With r²SCAN+U, we obtain for Sr3CaFe2Re2O11 in #123 a formation energy of -2.40 eV/atom.

Calculations on BiCuInSe4 in #166 with r²SCAN+rVV10 yield a formation energy of -0.44 eV/atom.

With r²SCAN+U, we obtain for magnesioferrite (MgFe2O4) a formation energy of -2.07 eV/atom. In the lab, it shows a formation enthalpy of -1427 kJ/mol (magnesioferrite, 298.15 K).

With r2SCAN, we obtain for Ti2Nb3C in #2 a formation energy of -0.35 eV/atom.

With r2SCAN, we obtain for Mn2TiSi in #123 a formation energy of -0.38 eV/atom.

With r2SCAN, we obtain for ZrMoGa3 in #87 (no spin) a formation energy of -0.28 eV/atom.

Calculations on Cs2Co3FeTe4 in #1 with r2SCAN yield a formation energy of -0.42 eV/atom.

Calculations on GaVO4 in #82 with r2SCAN yield a formation energy of -2.29 eV/atom.

With r²SCAN+rVV10, we obtain for Fe2Ga2Te5 in #81 a formation energy of -0.23 eV/atom.

With r2SCAN, we obtain for Hg2XeF6 in #64 a formation energy of -1.22 eV/atom.

Calculations on NdAlBi2 in #98 with r2SCAN yield a formation energy of -0.55 eV/atom.

With r²SCAN+rVV10, we obtain for NiAuTe in #1 a formation energy of -0.09 eV/atom.